{"formula": "low-density a-InGaZnO4 model with ρ = 5.53 g·cm⁻³", "case": "In atom (bonded to 4 O and 1 H; to 5 O without the defect; 1.90 Å from the defect) at an O vacancy holding one H (charge -1; as H on metal; the missing O was bonded to 1 In and 2 Ga; nearest metals Ga at 1.6 Å, In at 2.1 Å, Ga at 2.5 Å, Zn at 3.4 Å and In at 3.5 Å)", "xc": "LAK on r2SCAN geometries", "remark": "such values missed their lab check, which had only other elements; a learned potential made the glass; metals trap two of the electrons, and in HSE06 such forms are almost never as stable as charge +1; includes a lasting rearrangement of the glass", "quadrupole coupling C_Q of ¹¹⁵In [MHz]": 182}